First-principles data

Task: estimate the r2SCAN meta-GGA result for V20PtSi4C7 (Cmm2).
Answer: net spin moment 0.00 μB/atom